DFT results

When an In atom (neighbours O at 2.07, 2.10, 2.14, 2.19 and 2.27 Å; nearest metal Zn at 3.02 Å; 4.21 Å from the defect) at an O vacancy (charge +1; the missing O was bonded to 1 In, 1 Ga and 1 Zn; nearest metals In at 1.8 Å, Ga at 2.2 Å, Zn at 2.2 Å, Zn at 2.8 Å and Ga at 3.0 Å) in non-crystalline InGaZnO$_{4}$ formed by cooling at 3 kelvin per picosecond is calculated with LAK on r2SCAN geometries (remark: a learned potential made the glass; it may ionize in a larger cell; this form is never the stable one in HSE06), the net s spin on the atom (in its PAW sphere) is 0.004 electrons, the net p spin on the atom (in its PAW sphere) is 0.001 electrons and the net d spin on the atom (in its PAW sphere) is 0.000 electrons. We ran r2SCAN-D4//ωB97X-D3(BJ) on the gas-phase dissociation CF3OCHF2 → CHF2O + CF3 (parent molecule: difluoromethyl trifluoromethyl ether) (remark: not checked against measurements) and found that its bond dissociation energy at 0 K is 4.11 eV.